We ran r2SCAN on the (10-11) surface of kotulskite (PdTe) (P63/mmc) and found that its work function is 4.82 eV.
We ran r²SCAN+rVV10 on a (211)-oriented EuPd3B surface (Pm-3m, cubic) and found that its work function is 3.66 eV.
We ran r²SCAN+rVV10 on a (101)-oriented LiSn2Se3 surface (Immm, orthorhombic) and found that its work function is 4.74 eV.
When a (21-30)-oriented U2Al surface (P6/mmm, hexagonal) is calculated with r2SCAN, the work function is 3.52 eV.
We ran r2SCAN on a (112)-oriented CaAu6 surface (C2/c, monoclinic) and found that its work function is 4.46 eV.
We ran r2SCAN on a (001)-oriented Tb2Co2Al surface (Immm, orthorhombic) and found that its work function is 2.34 eV.
When the (0001) surface of Zr3Ti2Ga3 (P63/mcm) is calculated with r2SCAN, the work function is 3.53 eV.
We ran r2SCAN on the (11-26) surface of SrY2O (R-3m) and found that its work function is 2.62 eV.
We ran r2SCAN on the (0001) surface of Pd12Au6Sn (R-3) and found that its work function is 5.22 eV.
When a (113)-oriented YZrRu2 surface (P4/mmm, tetragonal) is calculated with PBEsol, the work function is 3.48 eV.
We ran r²SCAN+rVV10 on a (001)-oriented LaThSb2Te2 surface (P4/nmm, tetragonal) and found that its work function is 4.79 eV.
When the (101) surface of Ti2Ge (Pnma) is calculated with r2SCAN, the work function is 4.04 eV.
When a (001)-oriented BaNi2Zn surface (Pmma, orthorhombic) (without spin polarization) is calculated with r2SCAN, the work function is 2.19 eV.
We ran r2SCAN on a (110)-oriented Y3Mg2Os surface (Cmmm, orthorhombic) and found that its work function is 3.09 eV.
When a (10-10)-oriented NiCuBi2 surface (P-3m1, trigonal) (without spin polarization) is calculated with r2SCAN, the work function is 4.22 eV.
When a (01-12)-oriented BaGdO2 surface (R-3m, rhombohedral) is calculated with r2SCAN, the work function is 2.67 eV.